{"formula": "monoclinic La2 Ni1 O6 Ti1", "sg": "P21/c", "xc": "HSE06, on the structure from r2SCAN+U, of the electrons alone, at long wavelengths", "refractive index": 2.242, "birefringence": 0.073}
{"formula": "Al3B4", "sg": "Immm", "xc": "DFT-r2SCAN", "volume [Å³ per atom]": 9}
{"formula": "hexagonal Na1 S4 Sc3", "sg": "P63mc", "xc": "r2SCAN+rVV10", "width of the hyperbolic range of photon energy [eV]": 0.26, "chroma C*": 23, "lightness L*": 45, "redness a*": 23, "yellowness b*": 4, "least plasma energy over polarisations [eV]": 1.12}
{"formula": "tetragonal C4 La1 Sr1", "sg": "I41/amd", "xc": "r2SCAN, for the best-conducting or the mean polarisation", "photon energy at which transitions between bands give an ε2 of 1 for the best-conducting or the mean polarisation [eV]": 0.49, "energy of the lowest plasmon for the best-conducting or the mean polarisation [eV]": 1.91}
{"formula": "SrGd2ThAs4", "sg": "P2/c", "xc": "r2SCAN+rVV10", "formation energy [eV per atom]": -1.7}
{"formula": "monoclinic lead hexafluorosilicate", "sg": "C2/c", "xc": "r2SCAN+rVV10", "calculated least direct gap [eV]": 6.55}
{"formula": "orthorhombic perovskite calcium manganite", "xc": "r2SCAN+U", "density [g/cm³]": 4.61, "energy above competing phases [meV/atom]": 12}
{"formula": "orthorhombic Cs1 Cu1 O2", "sg": "Cmcm", "case": "temperature: 300", "xc": "Boltzmann equation in PET-MAD, on a structure that the potential relaxed and DFT didn't", "share of the lattice thermal conductivity that is tunnelling between modes at 300 K by the Boltzmann equation in a learned potential [%]": 5.30, "share of the heat-carrying phonons' scattering that is by four-phonon collisions at 300 K by the Boltzmann equation in a learned potential [%]": 21.9, "free path beyond which half of the heat is carried at 300 K by the Boltzmann equation in a learned potential [nm]": 6.5, "lattice thermal conductivity along a at 300 K by the Boltzmann equation in a learned potential [W/(m K)]": 0.53, "lattice thermal conductivity along b at 300 K by the Boltzmann equation in a learned potential [W/(m K)]": 0.65, "lattice thermal conductivity along c at 300 K by the Boltzmann equation in a learned potential [W/(m K)]": 8.60}
{"formula": "monoclinic Ag1 Al3 O12 Si3 Tl2", "sg": "Cc", "case": "temperature: 300", "xc": "DFT-r2SCAN", "lattice thermal conductivity in r2SCAN at 300 K in the best direction [W/(m K)]": 1.12, "mean lattice thermal conductivity with one isotope of each element at 300 K by the Boltzmann equation in r2SCAN [W/(m K)]": 1.05, "share of the heat-carrying phonons' scattering that is by four-phonon collisions at 300 K by the Boltzmann equation in r2SCAN [%]": 25.7, "free path beyond which half of the heat is carried at 300 K by the Boltzmann equation in r2SCAN [nm]": 2.2, "lattice thermal conductivity along a at 300 K by the Boltzmann equation in r2SCAN [W/(m K)]": 1.00, "lattice thermal conductivity along b at 300 K by the Boltzmann equation in r2SCAN [W/(m K)]": 1.05}
{"formula": "Ni7GeO12", "sg": "P1", "xc": "r2SCAN+U", "bulk modulus [GPa]": 214}
{"formula": "tetragonal Ca1 N2 Sn1", "sg": "I41/amd", "xc": "r2SCAN+rVV10", "shear modulus [GPa]": 97, "Young's modulus [GPa]": 237}
{"formula": "YBi7Au8O24", "sg": "Pm", "xc": "Meep, on r2SCAN with the gap of HSE06", "efficiency of a flat lens's zone at 633 nm [%]": 67}
{"formula": "ruarsite (RuAsS)", "sg": "P21/c", "xc": "DFT-HSE06", "lattice thermal conductivity along a at 300 K by the Boltzmann equation in HSE06 [W/(m K)]": 42.58, "lattice thermal conductivity along b at 300 K by the Boltzmann equation in HSE06 [W/(m K)]": 39.03, "lattice thermal conductivity along c at 300 K by the Boltzmann equation in HSE06 [W/(m K)]": 45.13, "free path beyond which half of the heat is carried at 300 K by the Boltzmann equation in HSE06 [nm]": 143.7, "mean lattice thermal conductivity with one isotope of each element at 300 K by the Boltzmann equation in HSE06 [W/(m K)]": 45.42, "share of the heat-carrying phonons' scattering that is by four-phonon collisions at 300 K by the Boltzmann equation in HSE06 [%]": 1.4}
{"formula": "hexagonal scandium(III) sulfide", "sg": "P63/m", "xc": "DFT-r2SCAN", "net magnetic moment [μB per atom]": 0.0}
{"formula": "orthorhombic Ga2 O5 Ti1", "sg": "Pnma", "xc": "DFT-r2SCAN", "remark": "without LO-TO splitting", "highest zone-center phonon frequency [cm⁻¹]": 803}
{"formula": "ilmenite-type magnesium metastannate", "xc": "DFT-HSE06", "lattice thermal conductivity along a at 300 K by the Boltzmann equation in HSE06 [W/(m K)]": 13.26, "lattice thermal conductivity along b at 300 K by the Boltzmann equation in HSE06 [W/(m K)]": 13.26, "lattice thermal conductivity along c at 300 K by the Boltzmann equation in HSE06 [W/(m K)]": 12.06, "free path beyond which half of the heat is carried at 300 K by the Boltzmann equation in HSE06 [nm]": 85.9, "mean lattice thermal conductivity with one isotope of each element at 300 K by the Boltzmann equation in HSE06 [W/(m K)]": 13.16, "share of the heat-carrying phonons' scattering that is by four-phonon collisions at 300 K by the Boltzmann equation in HSE06 [%]": 3.6, "measured": "MgSnO3 (phase not stated): thermal conductivity = 0.0808 W/(cm K) (321.7 K, bulk density 5.18 g/cm3, water absorption 0.26%), thermal conductivity = 0.0761 W/(cm K) (317.3 K, bulk density 5.18 g/cm3, water absorption 0.26%)"}
{"formula": "tetragonal Cs2 Ga1 Ni1 O4", "sg": "I-4", "xc": "r2SCAN+U", "shear modulus [GPa]": 29, "Young's modulus [GPa]": 76}
{"formula": "tetragonal Bi2 Cd1 Pt2 Th1", "sg": "I-42d", "xc": "r2SCAN+rVV10", "net magnetic moment [μB per atom]": 0.0}
{"formula": "2H-indium monoselenide", "sg": "P63/mmc", "xc": "derived from AMSET without the carriers' screening of phonons (r2SCAN's bands fitted to HSE06's, with spin-orbit coupling), and from the phonons' Boltzmann equation (r2SCAN+rVV10)", "peak figure of merit with holes at 600 K for the lattice scaled from 300 K": 0.12}
{"formula": "Ho2NiGe6", "sg": "Amm2", "xc": "DFT-r2SCAN", "volume [Å³ per atom]": 19}
{"formula": "monoclinic Bi1 C2 O6 Tl1", "sg": "P21", "xc": "rev-vdW-DF2", "formation energy [eV per atom]": -1.4}
{"formula": "orthorhombic B2 Ta5 W4 (170) surface", "sg": "Cmmm", "xc": "DFT-r2SCAN", "work function [eV]": 4.7}
{"formula": "tetragonal Ac4 Al8 Cd5 Mg3", "sg": "P-4m2", "xc": "DFT-r2SCAN", "net magnetic moment [μB per atom]": 0.0}
{"formula": "tetragonal La1 Mg12 (110) surface", "sg": "I4/mmm", "xc": "DFT-r2SCAN", "surface energy [J/m²]": 0.9}
{"formula": "triclinic H4 K1 O5 Sb1", "sg": "P-1", "xc": "G0W0 from r2SCAN (with r2SCAN's spin-orbit coupling added)", "calculated least direct gap by G0W0 with spin-orbit coupling [eV]": 6.61, "calculated excess of the least direct gap over the band gap by G0W0 with spin-orbit coupling [eV]": 0.05}
{"formula": "ZnGa2GeAs4", "sg": "I-42m", "xc": "DFT-HSE06", "calculated band gap [eV]": 1.3}
{"formula": "monoclinic S1 Te1 Zr1", "sg": "C2/m", "xc": "r2SCAN+rVV10", "volume [Å³ per atom]": 27}
{"formula": "SnPo", "sg": "P63/mmc", "xc": "r2SCAN+rVV10", "calculated band gap [eV]": 0.0}
{"formula": "trigonal Br3 Cl3 I1 Nb3 Te1", "sg": "P3m1", "xc": "r2SCAN+rVV10", "formation energy [eV per atom]": -1.2}
{"formula": "monoclinic Be4 Mg1 Se5", "sg": "P21", "xc": "r2SCAN+rVV10", "calculated band gap [eV]": 3.9}
{"formula": "TaW2B", "sg": "I41/amd", "case": "(116) surface", "xc": "DFT-r2SCAN", "surface energy [J/m²]": 3.6}
{"formula": "orthorhombic lutetium tritelluride", "sg": "Cmcm", "xc": "DFT-r2SCAN", "volume [Å³ per atom]": 30}